Calculated properties

Crystal	Symmetry	Case	Method	Remark	Result
GeSe2 (amorphous)	-	one HCl molecule, guest in the most stable position of one cell, its centre 1.82 Å from the nearest atom of the empty glass, nearest guest–host pair H–Se at 2.30 Å	rev-vdW-DF2 on r²SCAN+rVV10 geometries	not checked against measurements; a learned potential made the glass; counted from a lower form of the glass	ΔE_sol (free gas → dissolved state, negative if exothermic) -0.44 eV
AlN(0001), with three F for every four top Al atoms	-	C atom (in C2H5Zn; bonded to 3 H and C) of reacted ZnEt2 (split into C2H5Zn (on F) and C2H5 (on Al)), coverage 1.00 per nm²	r²SCAN ΔSCF on r²SCAN+rVV10 geometries	not checked against measurements; the slab has an unscreened polarization field; other products may be lower	C 1s XPS binding-energy shift relative to C bonded to 3 H and C in gaseous diethylzinc (DEZ) -0.96 eV; initial-state part of the C 1s shift (relative to C bonded to 3 H and C in gaseous ZnEt2) -0.16 eV; final-state (screening) part of the C 1s shift relative to C bonded to 3 H and C in gaseous ZnEt2 -0.80 eV
TiO2(001) (anatase, hydroxylated, terminal OH at 4.7 nm⁻²)	-	surface Ti atom (bonded to 5 O, and to O of the adsorbate; 1.6 Å below the adsorbate-free surface's top heavy atom) beside intact adsorbed BuOH, surface concentration Γ = 0.78 nm⁻²	r²SCAN ΔSCF on r²SCAN+rVV10 geometries	the real surface's full reconstruction is left out; its calibration, in a metal, may not carry over; less sure for a transition metal in a compound	binding energy Eb of the titanium 2p3/2 level with respect to the vacuum level of the surface without adsorbates (calibrated to one measured line) 463.53 eV
amorphous InGaO_x (In/Ga = 1/2)	-	In atom (bonded to 5 O at 2.06 to 2.29 Å), pristine, quenched model 5	LAK on r²SCAN geometries	such values missed their lab check, which had only other elements; a learned potential made the glass	¹¹⁵In quadrupole coupling C_Q (eQV_zz/h) -253 MHz
h-BN	P63/mmc	B on N's site next to interstitial H, at the measured lattice, charge 0, spin 1/2, about Cs symmetry, nucleus: B with 3 N at 1.44 to 1.45 Å, 3.96 Å from the atom with the most spin, mean of 2 alike	r²SCAN on HSE06 geometries	-	nuclear quadrupole coupling constant of ¹¹B 3.71 MHz; site spin magnetisation (Voronoi-cell integration) 0.008 electrons
Si-N cleavage reaction in silicon nitride wet etching by aqueous OH⁻ (model cluster SiF3-NHSiH3)	-	associative pathway, 4 additional explicit waters, etchant concentration 1 mol/L	DLPNO-CCSD(T)/CBS//B3LYP-D4 plus ωB97M-V/SMD solvation	this method missed its lab check; ωB97M-V's Si-N barriers are far below those from measured etch rates	Gibbs free energy barrier at 25 °C (largest rise from the reactants or any preceding minimum) 59.3 kJ mol⁻¹; log10 k (Eyring, per bond, k in s⁻¹, 25 °C, 1 M etchant) 2.4
wurtzite GaN	P63mc	F on N's site next to Mg on Ga's site, charge 0, spin 1/2, about C1 symmetry, nucleus: N with 4 Ga at 1.94 to 1.95 Å, 1.95 Å from the atom with the most spin	DD-PBE0 on HSE06 geometries	this charge is never the stable one	a_iso(¹⁴N) 26.7 MHz; axial part b of the ¹⁴N hyperfine interaction (A∥ = a_iso + 2b) 2.92 MHz; ¹⁴N nuclear quadrupole coupling constant -0.21 MHz; site spin magnetisation (Voronoi-cell integration) 0.065 electrons
AsGeSe	Pnna	nickel in an interstitial position	HSE06	a lower state may be missing; less sure for a partly filled d or f shell; a charge may not be stable; this method missed its lab check	(1+/2+) CTL above the VBM 0.17 eV
hydroxylated hexagonal-phase La2O3 (0001) (OH coverage = 10.0 nm⁻²)	-	reaction O-H* + TiCl4 → O-TiCl3* + HCl (first ligand exchange), 1.20 nm² surface cell	r²SCAN+rVV10	the saddle covers only part of the step	TS distance between the H and Cl atoms that become bonded 1.90 Å; TS distance between the Ti and O atoms that become bonded 1.68 Å; transition-state interatomic distance of the O–H bond broken in the reaction 1.02 Å; transition-state interatomic distance of the Ti–Cl bond broken in the reaction 3.71 Å; minimum possible magnitude of the imaginary frequency at the saddle point 61 cm⁻¹
InP	F-43m	Si on P's site at the In core of the 30° Shockley partial, Burgers vector 1/6⟨112⟩, line along ⟨110⟩, glide plane (111), core structure: glide set, with its core atoms paired along the line, one defect per 16.7 Å of line	r2SCAN	this method missed its lab check in Si; includes the potential of a charged line, which depends on the cell	defect–dislocation binding energy (>0 attractive), Fermi level 65% up the band gap, core charge +1, bulk charge -1 0.43 eV; binding energy to the dislocation in charge state -1 (positive = attractive) 0.15 eV
periclase (MgO)	-	nitrogen substituting for oxygen next to gallium substituting for magnesium, charge -1, spin 1/2, about C4v symmetry, nucleus: Ga with 1 N at 1.90 Å and 4 O at 2.22 Å, part of the defect and with the most spin	HSE06	this charge is never the stable one; the isotropic part lacks core polarization	⁶⁹Ga A-tensor eigenvalue of least magnitude 6164 MHz; gallium-69 hyperfine parameter along the principal axis of second-strongest coupling 6164 MHz; ⁶⁹Ga principal hyperfine coupling constant (largest in magnitude) 6311 MHz
non-crystalline In–Ga–Zn oxide with [In]:[Ga]:[Zn] = 1:2:1	-	Zn atom (neighbours O at 2.01, 2.02, 2.03 and 2.07 Å; nearest metal Ga at 2.73 Å; 2.53 Å from the defect) at an O vacancy holding one H (charge 0; as H on metal; the missing O was bonded to 2 Ga and 1 Zn; nearest metals Ga at 1.7 Å, Ga at 1.9 Å, Zn at 2.6 Å, Ga at 3.0 Å and Ga at 3.2 Å)	LAK on r²SCAN geometries	a learned potential made the glass; it may ionize in a larger cell; this form is never the stable one in HSE06	atomic s spin population ρs in the PAW sphere 0.019 electrons; on-site p spin magnetisation within the PAW radius 0.021 electrons; net spin of d character in the atom's projector augmented-wave sphere 0.017 electrons
otherwise clean GaP(001)-2×4 with mixed dimers	-	reaction AsH3(g) + Cl* → AsH2* + HCl(g) (exchange with a surface group; the molecule's H atom bonds to the surface group's Cl atom, and the rest of the molecule stays on the surface) at a surface Ga atom, a neighbouring P bears H, 2.36 nm² cell	rev-vdW-DF2//r²SCAN+rVV10	not checked against measurements; the barrier may be largely the molecule's release from another site	E(TS) − E(adsorbed reactants) 1.06 eV; ETS relative to the separated reactants 0.43 eV; reverse barrier (from the adsorbed state) 1.16 eV; overall energy barrier including desorption (largest rise from any state to a subsequent one) 1.26 eV
vacant O site near the boundary between non-crystalline Y2O3 and non-crystalline SiO2	-	interface 1, depth 1.3 Å into a-SiO2, CN(Si) = 2, CN(Y) = 1	HSE06	one site in one model; a metastable level; includes a wider rearrangement of the stack; not converged with the cell's size; this method missed its lab check	Et − Ev (+1/0), a-SiO2 3.21 eV; E_CBM(a-SiO2) − ε(+1/0) 4.27 eV
monolayer GaSe-type AlTe on a polar α-In2Se3-type In2S3 monolayer	-	1×1 on 1×1 supercell, polar layer strained to match, its dipole pointing toward the GaSe-type AlTe on its fourfold side	rev-vdW-DF2	not checked against measurements	VBM relative to the vacuum level above -5.445 eV; E_CBM w.r.t. the vacuum above the top surface -4.661 eV
single O vacancy near where noncrystalline Al2O3 meets the (11-20) face of ZnO	-	5.5 Å into the ZnO from interface 1, total charge +2, reaction: H in the O vacancy + H on a nearby anion → the vacancy + H2	HSE06 + transition-state theory with a kT/h prefactor	one path at one site in one model; not checked against measurements	log10 kr (s⁻¹, ZPE-corrected, T = 125 °C) 8.0; log10 kr (s⁻¹, ZPE-corrected, T = 400 °C) 10.2